Simulation summary

- Ge–H bond of GeH<sub>2</sub>(SiH<sub>3</sub>)–H, a SiGe cluster model, cleaved by acid hydrolysis with H<sub>3</sub>O⁺ in water, 3 additional explicit water molecules, 1 M etchant, direct pathway without adduct formation: r²SCAN-D4/SMD//B3LYP-D4 (remark: this method missed its lab check; ωB97M-V's barriers for Ge and SiGe are far above those from measured etch rates) largest free energy barrier at 25 °C measured from the reactants or any preceding minimum 135.5 kJ mol⁻¹, common logarithm of the transition-state theory (TST) rate per bond per second in 1 molar etchant at 25 °C -10.9
- O vacancy with added 2 H near the interface of SiO2 on the polar faces of 4H-SiC (model 3), 0.8 Å inside the amorphous SiO<sub>2</sub> layer from interface 1, which it forms with the Si face ((0001)) of 4H-SiC: HSE06 (remark: one site in one model; a metastable level; this method missed its lab check) thermodynamic charge-state transition energy (+2/+1) measured from the valence band top of 4H-SiC 1.38 eV, thermodynamic charge-state transition energy (+1/0) measured from the valence band top of 4H-SiC 0.36 eV
- single N<sub>2</sub> molecule on suspended 1H-MoS<sub>2</sub> monolayer with two V_S, upper and lower face, at the nearest possible sites, at the equilibrium physisorption geometry: r²SCAN+rVV10 (remark: the molecule can also react with the sheet) N-N bond length in the molecule 1.099 Å, maximum atomic displacement in the sheet 0.00 Å, net magnetic moment 0.00 μ_B
- the aqueous equilibrium [Ga(H2O)6]³⁺ + C10H8N2 ⇌ [Ga(C10H8N2)(H2O)4]³⁺ + 2 H2O, ligand, in any protonation state: 2,2′-bipyridine: PBE0-D3(BJ)/SMD//B3LYP-D4 with no outer waters (remark: the same calculation in ωB97M-V/SMD missed its lab check; the method's mean absolute error on like measurements is 10.0 log units) decadic logarithm of the complexation constant at 25 °C 15.5
- (Ta, N) co-substituted perovskite BaZrO<sub>3</sub> (1 Ta on Zr sites and 1 N on O sites per 8 formula units), zero-stress geometry in P4, lowest-energy atomic arrangement found, axes chosen so that a<sub>pc</sub> ≤ b<sub>pc</sub> ≤ c<sub>pc</sub>: PBEsol on r²SCAN+rVV10 geometries (remark: not checked against measurements; its symmetry isn't settled) avg. Ta Born effective charge (BEC, aa component) 6.54 e, ⟨Z*<sub>bb</sub>⟩ of Ta 6.54 e, mean Ta Born charge Z* parallel to the c axis 7.28 e, avg. O Born effective charge (BEC, aa component) -3.03 e, ⟨Z*<sub>bb</sub>⟩ of O -3.03 e, mean O Born charge Z* parallel to the c axis -2.90 e
- amorphous indium-gallium oxide (2:1 In:Ga), O atom (bonded to 3 In and 1 Ga; 3.66 Å from the defect) at interstitial H (charge +1; as a hydroxyl; nearest metals In at 2.3 Å, In at 2.6 Å, In at 2.7 Å, In at 2.7 Å and Ga at 3.0 Å): r2SCAN (remark: not checked against measurements; a learned potential made the glass; without the cell's charged background, about 0.2 eV higher per unit of positive charge; with the core hole its sign may differ) initial-state oxygen 1s core-electron binding energy minus its mean value in the film without defects -0.07 eV, initial-state O 1s core-level binding energy shift relative to the same atom in the defect-free structure -0.02 eV
- a single Au adatom on Ta(110) under 1.5% of biaxial tension: transition-state theory on RPBE with r²SCAN+rVV10's prefactor (remark: not checked against measurements) rate constant k<sub>hop</sub>(25 °C) per path, easiest direction 1.5e+06 s⁻¹, rate constant k<sub>hop</sub>(100 °C) per path, easiest direction 2.1e+07 s⁻¹, rate constant k<sub>hop</sub>(250 °C) per path, easiest direction 4.2e+08 s⁻¹, rate constant k<sub>hop</sub>(400 °C) per path, easiest direction 2.2e+09 s⁻¹
- 4H-SiC [P63mc], Mg on Si's site next to interstitial O, 4H polytype, charge +1, spin 1/2, on the quasi-cubic site of Si, about C1 symmetry, nucleus: C with 3 Si at 1.86 to 1.87 Å and 1 Mg at 2.10 Å, with the most spin: HSE06 isotropic ¹³C hyperfine coupling constant 49.3 MHz, b(¹³C) (where A∥ = a + 2b) 51.6 MHz, spin density integrated over the atom's Voronoi cell 0.542 electrons, PAW-sphere s spin population of the atom 0.017 electrons, p-orbital spin population in the atom's PAW sphere 0.291 electrons
- HfSiO4 [I41/amd], Al on Si's site next to N on O's site, charge +1, spin 1/2, about C1 symmetry, nucleus: Al with 3 O at 1.69 to 1.71 Å and 1 N at 1.94 Å, part of the defect, 1.94 Å from the atom with the most spin: DD-PBE0 on HSE06 geometries (remark: this charge is never the stable one) quadrupole coupling constant C<sub>Q</sub>(²⁷Al) 13.6 MHz, spin density integrated over the atom's Voronoi cell 0.001 electrons
- gaseous MoO2Et, name: ethyldioxomolybdenum: G0W0@ωB97X-D3(BJ)//ωB97X-D3(BJ) (remark: not checked against measurements) binding energy of the occupied level numbered 13 from the HOMO, degenerate sets counted once 17.0 eV, binding energy of the occupied level numbered 14 from the HOMO, degenerate sets counted once 21.3 eV, binding energy of the occupied level numbered 15 from the HOMO, degenerate sets counted once 25.6 eV, binding energy of the occupied level numbered 16 from the HOMO, degenerate sets counted once 27.0 eV, binding energy of the occupied level numbered 17 from the HOMO, degenerate sets counted once 27.7 eV
- a-In<sub>2</sub>O<sub>3</sub>, O atom (bonded to 4 In; 2.88 Å from the defect) at interstitial H (charge +1; as a hydroxyl; nearest metals In at 2.5 Å, In at 2.6 Å, In at 2.7 Å, In at 2.8 Å and In at 3.0 Å): LAK on r²SCAN geometries (remark: such values missed their lab check; a learned potential made the glass) ¹⁷O QCC (C_Q) -1.50 MHz
- Hf1 O4 Zr1 [Pc, no. 7], Hf-site Mg adjacent to O-site N, polar orthorhombic phase, Hf and Zr in alternate (001) planes, charge +3, at a 3-fold site of O, C1 symmetry, local vibrational mode: the 2nd highest of 3, an asymmetric O-N-O stretch: RPBE at r²SCAN's lattice (remark: its lab check passed, but had no case like this) harmonic wavenumber 1197 cm-1
- Ga DB (As_2O back-bonded) near Al<sub>2</sub>O<sub>3</sub>/In<sub>0.5</sub>Ga<sub>0.5</sub>As(001) with cation termination, 0.5 Å into the In0.5Ga0.5As from interface 2, the lower cation-terminated (001) face of In0.5Ga0.5As against Al2O3, total charge 0, reaction: among the atoms of Ga-H + H′2, a step that breaks In-H and H-H and forms Ga-H, In-O and H-H: HISS (remark: one path at one site in one model; a more direct path may be much lower; not checked against measurements) E<sub>TS</sub> − [E(neutral passivated site) + E(H<sub>2</sub>, gas)] 1.09 eV
- β-Ga<sub>2</sub>O<sub>3</sub> [C2/m, no. 12], Ga-site Mg adjacent to a Ga vacancy, on a 4-coordinated Ga (⟨Ga–O⟩ = 1.84 Å) and a 6-coordinated Ga (⟨Ga–O⟩ = 2.00 Å), M = 1 μB (q = +1) and 2 μB (q = 0), metastable structure at q = +1, 0: HSE06 (remark: the same atoms are lower as another defect; may be a broken-symmetry spin state; one charge is never the lowest (negative U); the pair isn't bound at some charges) ΔQ (+1/0) 2.38 amu^½ Å, ΔR<sub>max</sub> between charge states +1 and 0 0.13 Å
- Ge(001)-(2×1), bare except at the reaction site, reaction SbH* → Sb* + H* (decomposition of an adsorbed fragment; the group's H moves to a surface Ge atom that is three or more bonds from its site) bridging neighbouring atoms of two dimers in one row (Ge and Ge), 2.56 nm² supercell: r²SCAN+rVV10 TS distance between the H and Ge atoms that become bonded 2.02 Å, R(Sb-H) in the transition-state geometry, bond broken 2.11 Å, lower bound on ν<sub>imag</sub> at the transition state 851 cm-1
- a-SiO_x with x = 1.5 (simulation cell: Si<sub>44</sub>O<sub>66</sub>), one NH3 molecule, at one cell's bottleneck, in a ring of 10 Si and 4 O atoms, centred 1.7 Å from the nearest atom of the undisturbed glass, closest contact H to O 1.98 Å: r²SCAN+rVV10 (remark: not checked against measurements; the glass is a bond-switching model; for the intact gas, which may also react with the glass; a lower path may be missing) permeation barrier (highest point on the lowest-barrier path through the glass, relative to the free gas) 0.56 eV, diffusion barrier (highest point on the lowest-barrier path through the glass, relative to the lowest-energy site) 1.25 eV, zero-point energy correction to the permeation barrier 0.15 eV
- single Mg adatom at a triangular-microfacet step edge (B step) on the (111) face of Ag: transition-state theory on PBEsol with r²SCAN+rVV10's prefactor (remark: the same calculation in r2SCAN+rVV10 missed its lab check on barriers) interlayer mass-transport rate per path, hopping mechanism, downward, at 25 °C 4e+06 s⁻¹, interlayer mass-transport rate per path, hopping mechanism, downward, at 100 °C 6e+07 s⁻¹, interlayer mass-transport rate per path, hopping mechanism, downward, at 250 °C 1.3e+09 s⁻¹, interlayer mass-transport rate per path, hopping mechanism, downward, at 400 °C 7.1e+09 s⁻¹
- ferroelectric LiTaO3 [R3c], vanadium (V, which isn't a vacancy) on Ta's site: r2SCAN Bader charge on V for defect charge state q = +4 2.30 e, Bader charge on V for defect charge state q = +3 2.32 e, Bader charge on V for defect charge state q = +2 2.34 e, Bader charge on V for defect charge state q = 0 2.37 e, Bader charge on V for defect charge state q = -1 2.22 e, Bader charge on V for defect charge state q = -2 1.98 e
- amorphous mixed oxide of indium, gallium and zinc in the atomic proportions 2:1:2, O atom (bonded to 4 In at 2.05 to 2.20 Å), defect-free, melt-quenched sample 7: LAK on r²SCAN geometries (remark: such values missed their lab check; a learned potential made the glass) ¹⁷O QCC (C_Q) -2.15 MHz
- c-Si, substitutional S adjacent to interstitial Ni, charge +1, spin 1/2, about C1 symmetry, nucleus: Ni with 1 S at 2.22 Å and 5 Si at 2.28 to 2.57 Å, part of the defect and with the most spin: r²SCAN on HSE06 geometries (remark: transition-metal guests' couplings missed their lab check; much of the isotropic part may be the PAW potential's error; the orbital term is left out, and may be large) isotropic ⁶¹Ni hyperfine interaction -135 MHz
- Al1 Ga3 P4 [P-43m, no. 215], Al-site Ba, alloy with an ordered atomic arrangement: DD-RSH-CAM (remark: this method missed its lab check on levels) zero-phonon line for electron capture in charge state 0 1.39 eV, Franck–Condon shift for electron capture at charge 0 0.31 eV, mean energy of the phonons coupled to electron capture by a center of charge 0 20 meV, classical activation energy for non-radiative electron capture by a centre of charge 0 0.93 eV, photoluminescence peak energy for radiative recombination of a conduction-band electron with the defect in charge state 0 1.08 eV, PL band width W(300 K) for electron capture by the 0 state 0.31 eV
- wurtzite AlN, Al-site Ti adjacent to Al-site Zr, charge 0, spin 1, about Cs symmetry, nucleus: Ti with 4 N at 1.99 to 2.10 Å, part of the defect and with the most spin: r²SCAN on HSE06 geometries (remark: not checked against measurements; the ground state is unsure) e²qQ/h of ⁴⁷Ti 20.6 MHz
- oxygen interstitial (O_i) in amorphous InGaZnO<sub>4</sub>, at a site where it rests at charge 0 as a peroxide ion, with O bonded to Ga at 1.86 Å, and O bonded to Zn at 2.01 Å, In at 2.15 Å: r2SCAN (remark: a learned potential made the glass; not checked against measurements, and a related check on crystals missed; the RPA puts such levels lower in energy; one site in one model; includes a lasting rearrangement of the glass) (0/2−) level's depth below the conduction band minimum 0.94 eV
- α-cristobalite SiO<sub>2</sub>(101) surface with 4.9 single silanol groups per nm², band of the Ru-O stretch of OH bonded to Ru (one mode per cell) at the reacting site after the step O-Ru(C5H5)* + H2O → O-Ru(OH)* + CpH (earlier: RuCp2 binds at O-H and loses Cp as CpH), 1.6 nm² surface cell: PBEsol (remark: the product may have lower forms) bond length averaged over the stretching bonds 1.919 Å
- Cu2 O1 [Pn-3m, no. 224], O vacancy adjacent to interstitial H, charge +1, atom: O with 4 Cu at 1.84 to 1.85 Å, 3.6 Å from the defect: r²SCAN ΔSCF (remark: such values missed their lab check; the H fills the vacancy) O 1s core-level shift (CLS) referenced to the ideal bulk crystal 0.48 eV, initial-state O 1s binding-energy shift with respect to the pristine crystal 0.54 eV, final-state relaxation contribution to the O 1s BE shift from the perfect-lattice value -0.06 eV
- InAlP<sub>2</sub> (space group P-4m2) with 12.5% of the Al atoms replaced by Cd (1.4×10²¹ cm⁻³), non-SOC calculation, ordered alloy host at its undoped r2SCAN lattice constants, periodic neutral impurity array: r2SCAN (remark: not checked against measurements) p/N<sub>A</sub> 1
- diffusion of N along the (10-13)[1-210] symmetric tilt GB in hcp Ru: RPBE (remark: the same calculation in r2SCAN missed its lab check) Arrhenius activation energy for diffusion along [1-210], including any point-defect formation term 1.24 eV, Arrhenius activation energy for diffusion along [30-3-2], including any point-defect formation term 2.04 eV, activation energy in the easiest direction minus the bulk value 0.36 eV, Q<sub>gb</sub> − Q<sub>v</sub> + E<sub>seg</sub> (minimum over directions, E<sub>seg</sub> < 0 for segregation) -0.89 eV
- SiH2Cl2 adsorbed on Si-terminated IrSi(011) (axes b < a < c) precovered with 19.1 Ir per nm², 1.57 nm² cell: RPBE//rev-vdW-DF2 (remark: the same calculation in rev-vdW-DF2 missed its lab check on clean surfaces; the surface itself rearranges; it may split as it lands) adsorption energy E<sub>ads</sub> (negative = bound) 0.14 eV
- H transfer from adsorbed Ni(CH<sub>2</sub>CHCH<sub>2</sub>)<sub>2</sub> to the Ni/Si-terminated NiSi(010) surface (unit cell with b < a < c) to give Ni(CH<sub>2</sub>CHCH<sub>2</sub>)(CH<sub>2</sub>CHCH)* and H*: harmonic transition-state theory on RPBE//rev-vdW-DF2 log10 of the forward rate coefficient in s⁻¹ at 200 °C 3.4, log10 of the forward rate coefficient in s⁻¹ at 300 °C 5.2, log10 of the forward rate coefficient in s⁻¹ at 400 °C 6.4, log10 of the reverse rate constant in s⁻¹ at 300 °C, per site at unit coverages 3.4, log10 of the fraction of gas-phase collisions with the surface that lead to reaction at 300 °C -0.1
- amorphous mixed oxide of indium, gallium and zinc in the atomic proportions 5:1:6, O atom (bonded to 2 In and 2 Zn; 2.94 Å from the defect) at an O vacancy holding one H (charge +1; as H on metal; the missing O was bonded to 2 In and 2 Zn; nearest metals In at 1.8 Å, In at 2.1 Å, Zn at 2.4 Å, Zn at 2.7 Å and Zn at 2.9 Å): r2SCAN (remark: such values missed their lab check; a learned potential made the glass; includes a lasting rearrangement of the glass) ¹⁷O QCC (C_Q) -1.91 MHz, quadrupolar asymmetry parameter η<sub>Q</sub> 0.83
- reaction Hf(CH3O)(MeCp)2(CH2)* → Hf(CH3O)(MeCp)2* + CH2* on Si-terminated HfSi(210) (axes b < c < a): r²SCAN+rVV10//rev-vdW-DF2 (remark: this method puts whole depositions too far uphill) reaction energy at infinite separation of the adsorbed species -0.08 eV
- bare CoSi2(111), ending in a Si-Co-Si trilayer, ordered monolayer of the phosphonic acid C4H11O3P (R-PO(OH)2 → RPO3H* + ½ H2, R = butyl), 3.28 molecules/nm², 2 per cell: optB88-vdW on rev-vdW-DF2 geometries (remark: not checked against measurements; a proton has passed between the heads, so the equation gives their average form; includes a rearrangement of the surface) ΔE<sub>rxn</sub> per molecule (vs uncoated surface + gas, negative if favourable) -2.27 eV